Computed values

amorphous InGaZnO4 of low density (5.24 g/cm³), O atom (bonded to 2 Ga; to 2 Ga and 1 Zn without the defect; 2.39 Å from the defect) at interstitial H (charge +1; as a hydroxyl; nearest metals Zn at 2.5 Å, In at 2.7 Å, Ga at 3.2 Å, Ga at 3.4 Å and Zn at 3.5 Å) by r2SCAN (remark: not checked against measurements; a learned potential made the glass; without the cell's charged background, about 0.2 eV higher per unit of positive charge; with the core hole its sign may differ) => initial-state chemical shift of the O 1s binding energy from its mean in the defect-free film -0.17 eV, initial-state O 1s core-level shift (CLS) from the same atom's binding energy in the pristine structure -0.19 eV
amorphous In-Zn oxide (In:Zn = 1:3), O atom (bonded to 2 In and 2 Zn; 3.20 Å from the defect) at an O vacancy (charge 0; the missing O was bonded to 2 In and 2 Zn; nearest metals Zn at 1.5 Å, In at 1.9 Å, In at 2.4 Å, Zn at 2.6 Å and Zn at 3.0 Å) by r2SCAN (remark: not checked against measurements; a learned potential made the glass; it may ionize in a larger cell; includes a lasting rearrangement of the glass; with the core hole its sign may differ) => initial-state chemical shift of the O 1s binding energy from its mean in the defect-free film 0.53 eV, initial-state O 1s core-level shift (CLS) from the same atom's binding energy in the pristine structure 0.14 eV
In-Ga-O in the amorphous phase (In:Ga at. ratio 3:1), O atom (bonded to 2 In and 1 Ga; 3.28 Å from the defect) at interstitial H (charge +1; as a hydroxyl; nearest metals In at 2.6 Å, In at 2.7 Å, In at 2.8 Å, Ga at 2.9 Å and In at 3.5 Å) by r2SCAN (remark: not checked against measurements; a learned potential made the glass; without the cell's charged background, about 0.2 eV higher per unit of positive charge; with the core hole its sign may differ) => initial-state chemical shift of the O 1s binding energy from its mean in the defect-free film -0.11 eV, initial-state O 1s core-level shift (CLS) from the same atom's binding energy in the pristine structure 0.06 eV
amorphous In-Ga-Zn oxide (In:Ga:Zn = 2:1:1), O atom (bonded to 2 In, 1 Ga and 1 Zn; 2.52 Å from the defect) at an O vacancy holding one H (charge -1; as H on metal; the missing O was bonded to 2 In and 2 Zn; nearest metals Zn at 1.5 Å, Zn at 2.1 Å, In at 2.5 Å, In at 2.5 Å and In at 2.9 Å) by r2SCAN (remark: not checked against measurements; a learned potential made the glass; it may ionize in a larger cell; metals trap two of the electrons, and in HSE06 such forms are almost never as stable as charge +1; includes a lasting rearrangement of the glass; without the cell's charged background, about 0.2 eV higher per unit of positive charge; with the core hole its sign may differ) => initial-state chemical shift of the O 1s binding energy from its mean in the defect-free film 0.27 eV, initial-state O 1s core-level shift (CLS) from the same atom's binding energy in the pristine structure 0.01 eV
In-Zn-O in the amorphous phase (In:Zn at. ratio 5:1), O atom (bonded to 4 In; 2.14 Å from the defect) at an O vacancy (charge +2; the missing O was bonded to 3 In; nearest metals In at 2.0 Å, In at 2.3 Å, In at 2.7 Å, In at 3.2 Å and In at 3.3 Å) by r2SCAN (remark: not checked against measurements; a learned potential made the glass; without the cell's charged background, about 0.2 eV higher per unit of positive charge; with the core hole its sign may differ) => initial-state chemical shift of the O 1s binding energy from its mean in the defect-free film 0.37 eV, initial-state O 1s core-level shift (CLS) from the same atom's binding energy in the pristine structure 0.78 eV
In-Ga-Zn oxide (amorphous, 1:1:4 metal atomic ratio), O atom (bonded to 1 Ga and 2 Zn; 2.88 Å from the defect) at an O vacancy holding two H (charge 0; as two H on metals; the missing O was bonded to 4 Zn; nearest metals Zn at 1.9 Å, Zn at 2.0 Å, Zn at 2.1 Å, Zn at 2.1 Å and Zn at 3.7 Å) by r2SCAN (remark: not checked against measurements; a learned potential made the glass; includes a lasting rearrangement of the glass; with the core hole its sign may differ) => initial-state chemical shift of the O 1s binding energy from its mean in the defect-free film -0.10 eV, initial-state O 1s core-level shift (CLS) from the same atom's binding energy in the pristine structure 0.05 eV
amorphous In-Ga-Zn oxide (In:Ga:Zn = 3:2:1), O atom (bonded to 2 In and 1 Ga; 2.31 Å from the defect) at an O vacancy holding one H (charge -1; as H on metal; the missing O was bonded to 3 In and 1 Ga; nearest metals Ga at 1.6 Å, In at 1.7 Å, In at 2.3 Å, In at 2.5 Å and Ga at 3.7 Å) by r2SCAN (remark: not checked against measurements; a learned potential made the glass; it may ionize in a larger cell; metals trap two of the electrons, and in HSE06 such forms are almost never as stable as charge +1; without the cell's charged background, about 0.2 eV higher per unit of positive charge; with the core hole its sign may differ) => initial-state chemical shift of the O 1s binding energy from its mean in the defect-free film 0.10 eV, initial-state O 1s core-level shift (CLS) from the same atom's binding energy in the pristine structure -0.36 eV
In-Ga-Zn oxide (amorphous, 1:1:2 metal atomic ratio), O atom (bonded to 2 In, 1 Ga and 1 Zn; to 2 In and 1 Ga without the defect; 2.70 Å from the defect) at an O vacancy holding two H (charge 0; as two H on metals; the missing O was bonded to 1 In and 3 Zn; nearest metals Zn at 1.8 Å, In at 2.1 Å, Zn at 2.1 Å, Zn at 2.6 Å and Zn at 3.5 Å) by r2SCAN (remark: not checked against measurements; a learned potential made the glass; with the core hole its sign may differ) => initial-state chemical shift of the O 1s binding energy from its mean in the defect-free film 0.07 eV, initial-state O 1s core-level shift (CLS) from the same atom's binding energy in the pristine structure 0.14 eV
In-Ga-Zn oxide (amorphous, 1:2:1 metal atomic ratio), O atom (bonded to 1 Ga and 2 Zn; to 2 Ga and 1 Zn without the defect; 3.40 Å from the defect) at interstitial H (charge +1; as a hydroxyl; nearest metals Ga at 2.4 Å, Ga at 2.4 Å, Ga at 2.7 Å, Ga at 2.8 Å and Ga at 3.2 Å) by r2SCAN (remark: not checked against measurements; a learned potential made the glass; includes a lasting rearrangement of the glass; without the cell's charged background, about 0.2 eV higher per unit of positive charge; with the core hole its sign may differ) => initial-state chemical shift of the O 1s binding energy from its mean in the defect-free film -0.30 eV, initial-state O 1s core-level shift (CLS) from the same atom's binding energy in the pristine structure -0.41 eV
In-Ga-O in the amorphous phase (In:Ga at. ratio 1:2), O atom (bonded to 1 In and 3 Ga; 3.93 Å from the defect) at interstitial H (charge +1; as a hydroxyl; nearest metals Ga at 2.5 Å, Ga at 2.6 Å, In at 2.7 Å, Ga at 2.7 Å and In at 2.9 Å) by r2SCAN (remark: not checked against measurements; a learned potential made the glass; includes a lasting rearrangement of the glass; without the cell's charged background, about 0.2 eV higher per unit of positive charge; with the core hole its sign may differ) => initial-state chemical shift of the O 1s binding energy from its mean in the defect-free film 0.61 eV, initial-state O 1s core-level shift (CLS) from the same atom's binding energy in the pristine structure 0.03 eV
In-Ga-Zn oxide (amorphous, 5:1:6 metal atomic ratio), O atom (bonded to 1 In, 1 Ga and 2 Zn; 3.43 Å from the defect) at interstitial H (charge +1; as a hydroxyl; nearest metals Zn at 2.3 Å, In at 2.4 Å, In at 2.5 Å, Zn at 2.6 Å and In at 3.0 Å) by r2SCAN (remark: not checked against measurements; a learned potential made the glass; without the cell's charged background, about 0.2 eV higher per unit of positive charge; with the core hole its sign may differ) => initial-state chemical shift of the O 1s binding energy from its mean in the defect-free film 0.21 eV, initial-state O 1s core-level shift (CLS) from the same atom's binding energy in the pristine structure 0.15 eV
amorphous In-Ga oxide (In:Ga = 1:5), O atom (bonded to 3 Ga; 3.09 Å from the defect) at interstitial H (charge -1; as a hydroxyl; nearest metals Ga at 2.6 Å, Ga at 2.6 Å, Ga at 2.7 Å, Ga at 2.8 Å and Ga at 2.8 Å) by r2SCAN (remark: not checked against measurements; a learned potential made the glass; metals trap two of the electrons, and in HSE06 such forms are almost never as stable as charge +1; includes a lasting rearrangement of the glass; without the cell's charged background, about 0.2 eV higher per unit of positive charge; with the core hole its sign may differ) => initial-state chemical shift of the O 1s binding energy from its mean in the defect-free film -0.55 eV, initial-state O 1s core-level shift (CLS) from the same atom's binding energy in the pristine structure 0.01 eV